First-principles data

When LuFClI (space group R3m) (on the lattice of LaFClI) is calculated with r²SCAN+D3(BJ), the lowest zone-center optical phonon frequency (negative if imaginary) is 13.32 cm⁻¹. We ran HSEsol on Zn2GeTe4 (space group I-4) and found that its calculated lowest direct band-gap energy E_dir is 1.188 eV, its m_h* (harmonic average over directions) is 0.219 mₑ, its G_VRH is 23.00 GPa, its VRH Young's modulus is 57.32 GPa, its elastic stiffness coefficient c11 is 59.62 GPa and its elastic stiffness coefficient c12 is 32.77 GPa.